SnPtS2Se2 [No. 156], -1.2% uniaxial strain along [1-100] by r²SCAN+D3(BJ) -> lattice constant a 3.649 Å, lattice constant c 23.21 Å, density 6.598 g/cm³, mean distance to the nearest neighbour 2.518 Å, shortest distance from Sn to its first shell of neighbours 2.557 Å, longest distance from Sn to its first shell of neighbours 2.673 Å
intermetallic TiIrCo2 [No. 123] by optB88-vdW -> density of states within about 0.2 eV of the Fermi level 1.102 states/eV per atom, mean Fermi velocity 3.037 10⁵ m/s
ordered Mg0.75Cd0.25F2 [No. 12] by hybrid DFT (HSE06) -> calculated smallest direct gap 7.583 eV
indium aluminum oxide InAlO3 [No. 161] by SevenNet-l3i5 (machine-learned potential) -> volume 10.6 Å³/atom
W2Mo2Se7Te [No. 6] by SCAN -> calculated smallest direct gap 1.221 eV
intermetallic Co2Ni [No. 8], +3% uniaxial strain along [001] by EAM (force field) -> volume 11.5 Å³/atom
titanium molybdenum carbide TiMo3C4 [No. 12], +1% biaxial strain in the (001) plane, other dimensions held by DFT-PBEsol -> calculated band gap 0.00 eV
4H-SiC, +1.5% biaxial strain in the (0001) plane by revPBE -> mean electron mass 0.35 m_e; vs measured: unstrained SiC (4H, P63mc): electron mass 0.36 m_e (300 K)